{"formula": "MgGa3", "sg": "Pm-3m, No. 221", "case": "Pb dopant on a Ga site (PbGa), 1 in 24", "xc": "N12", "remark": "doubtful", "N(E) within ~0.4 eV of EF [states/eV per atom]": 0.400}
{"formula": "NaZr2AsTe2", "sg": "R-3m, No. 166", "case": "Hf dopant on a Zr site (HfZr), 1 in 8", "xc": "r2SCAN meta-GGA", "substitution energy E_sub [eV]": 0.42}
{"formula": "Y4Ru6SiGe9", "sg": "P-1, No. 2", "case": "close pair", "xc": "r2SCAN meta-GGA", "energy of the pair relative to the two isolated defects [eV]": -0.003}
{"formula": "Bi2Si2O7", "sg": "C2/m, No. 12", "xc": "DFT (PBEsol)", "ΔHf [eV per atom]": -2.14}
{"formula": "Sc2HfGa5", "sg": "I4mm, No. 107", "case": "neutral Ga-on-Hf antisite (GaHf), 64-atom cell", "xc": "r2SCAN meta-GGA", "N(E) within ~0.4 eV of EF [states/eV per atom]": 0.432}
{"formula": "Y2AuZn", "sg": "Fm-3m", "case": "(110) surface, 10.0 Å film", "xc": "DFT-LDA", "remark": "doubtful: it includes the strain energy of another functional's geometry", "surface energy γ [J/m²]": 1.16}
{"formula": "W3CrB4", "sg": "Imm2", "case": "(100) surface, 7.7 Å film", "xc": "DFT-LDA", "work function φ [eV]": 4.72}
{"formula": "(010) ordered Sc0.75Ga0.25N surface", "sg": "C2/m, No. 12", "case": "4.7 Å film", "xc": "DFT (PBEsol)", "E_vac − E_CBM [eV]": 3.23}
{"formula": "Tl2LiAgIBrCl2", "sg": "Pmm2, No. 25", "xc": "r2SCAN meta-GGA", "remark": "doubtful: the cell and its end members may not have kept one structure", "alloy formation enthalpy from the Pmm2 parent compounds Tl2LiAgBr2Cl2 and Tl2LiAgI2Cl2 [meV atom⁻¹]": -4.716}
{"formula": "(10-10) Ba2RhNi2 surface", "sg": "R-3m, No. 166", "case": "3.7 Å film", "xc": "PBEsol+SOC", "remark": "doubtful: a label or description may not fit the structure that was computed", "surface energy γ [J/m²]": 0.72}
{"formula": "PtAg3Zn4", "case": "(110)-oriented slab, about 8 Å thick, with Au for the outermost Ag", "xc": "r2SCAN meta-GGA", "work function φ [eV]": 4.72}
{"formula": "AgAlSe2 (silver aluminum selenide)", "sg": "P3m1, No. 156", "case": "(11-20) surface, 5.6 Å film", "xc": "HSEsol", "ionisation energy [eV]": 6.20}
{"formula": "Sc3Ir2Ni", "sg": "P4/mmm", "case": "(101) surface, 9.0 Å film", "xc": "r2SCAN meta-GGA", "surface energy γ [J/m²]": 2.15}
{"formula": "Zr4Ti3N7", "sg": "P-1, No. 2", "case": "neutral Ti-site vacancy (VTi) (site 2 of 2), 28-atom cell, from the pure elements", "xc": "PET-OMAD-S (machine-learned potential)", "E_f [eV]": 3.66}
{"formula": "MgY2In9", "sg": "P4/mmm, No. 123", "case": "neutral In-site vacancy (VIn) (site 1 of 4), 24-atom cell", "xc": "HSE12s", "N(E) within ~0.4 eV of EF [states/eV per atom]": 0.393}
{"formula": "(110) Ru2Ni2Cu surface", "sg": "I4/mmm, No. 139", "case": "7.4 Å film", "xc": "BEEF-vdW", "N(E) within ~0.2 eV of EF [states/eV per atom]": 1.196}
{"formula": "Zr3MoSi2", "sg": "Pmc21", "case": "Mn substituting for Mo, 1 in 4", "xc": "PBEsol+DMFT", "highest long-lived on-site d-electron moment in the paramagnetic (PM) phase [μB]": 2.289, "maximum equal-time d-shell moment [μB]": 2.937}
{"formula": "(11-20) Ga4NP2As surface", "sg": "P3m1, No. 156", "case": "9.3 Å film", "xc": "HSE06 hybrid DFT", "remark": "doubtful: it includes the strain energy of another functional's geometry", "surface energy γ [J/m²]": 0.22}
{"formula": "(11-20) Co3Ni2Ag surface", "sg": "P-6m2, No. 187", "case": "7.6 Å film", "xc": "HISS", "remark": "doubtful: the cells may be in different spin or electronic states, so their differences needn't come from the stated change", "work function φ [eV]": 4.09}
{"formula": "Ta3Si", "sg": "P1", "xc": "r²SCAN+D3(BJ)-ATM", "N(E) within ~0.4 eV of EF [states/eV per atom]": 0.604}
{"formula": "PoSe3", "sg": "Im-3m, No. 229", "xc": "DFT (PBEsol)", "average volume per atom [Å³ per atom]": 25.1}
{"formula": "TiAl12", "sg": "Im-3", "case": "(001) surface, 7.6 Å film", "xc": "r2SCAN meta-GGA", "surface energy γ [J/m²]": 1.03}
{"formula": "Ta2Ni3PdAu2", "sg": "C222", "xc": "r2SCAN meta-GGA", "bulk modulus B0 [GPa]": 225}
{"formula": "Zr2TiVC4", "sg": "R3m, No. 160", "case": "W dopant on a vanadium site (W_V), 1 in 4", "xc": "DFT (PBEsol)", "N(E) within ~0.4 eV of EF [states/eV per atom]": 0.284}
{"formula": "(110) ordered Si0.5Ge0.5 surface", "sg": "Fmmm, No. 69", "case": "12.7 Å film, hydrogen-capped", "xc": "BEEF-vdW", "E_vac − E_CBM [eV]": 4.04}
{"formula": "(110) HfRhPdSn surface", "sg": "F-43m, No. 216", "case": "9.2 Å film", "xc": "DFT (PBEsol)", "N(E) within ~0.2 eV of EF [states/eV per atom]": 0.655}
{"formula": "(001) TaNbGe surface", "sg": "Pnma, No. 62", "case": "8.4 Å film", "xc": "r2SCAN meta-GGA", "surface energy γ [J/m²]": 2.33}
{"formula": "D024 TiPd3", "sg": "P63/mmc, No. 194", "xc": "AM05", "remark": "doubtful: the average over energy may be far from the value at the Fermi level itself, and can even change the other way", "N(E) within ~0.4 eV of EF [states/eV per atom]": 0.481}
{"formula": "Bi2Te3 (bismuth telluride)", "case": "neutral Bi-site vacancy (VBi) (6-fold site) in a sheet, 30-atom cell", "xc": "HSE06 hybrid DFT", "theoretical width of the largest electronic gap close to EF [eV]": 1.119, "theoretical E_gap (HOMO-LUMO) [eV]": 0.000}
{"formula": "(010) In3AsSb2 surface", "sg": "Cmc21, No. 36", "case": "9.3 Å film", "xc": "OFR2", "theoretical electronic band gap [eV]": 0.00}
{"formula": "(11-20) LiSrP surface", "sg": "P-6m2, No. 187", "case": "6.4 Å film", "xc": "HISS", "theoretical Eg (direct) [eV]": 0.835}
{"formula": "In2GaP3", "sg": "Cm, No. 8", "case": "Si dopant on a P site (SiP) (site 1 of 6), 16.7% Si", "xc": "r²SCAN+rVV10", "theoretical width of the largest electronic gap close to EF [eV]": 0.722, "theoretical E_gap (HOMO-LUMO) [eV]": 0.000}